r2SCAN predicts that N substitution for O at the (101) twin boundary in m-HfO2 (O site at 1.8 Å from the boundary plane, net charge -1, 1 solute/0.82 nm²) (remark: not checked against measurements; no finite-size charge correction) has an energy change on moving the solute from a substitutional site in bulk HfO2 to the segregation site of -0.20 eV. HISS predicts that the (Vac_In–Ti_In) defect complex in bixbyite indium oxide (6-fold O-coordinated In site (mean distance 2.18 Å) and 6-fold O-coordinated In site (mean distance 2.19 Å), total magnetic moment 1 μB for q = -1 and 0 μB for q = -2, metastable configuration for q = -1) (remark: one charge is never the lowest (negative U); the host also self-traps holes; such barriers missed their lab check, and real ones can be far lower) has a non-radiative hole-capture barrier by Marcus theory, starting from charge state -2 of 0.10 eV.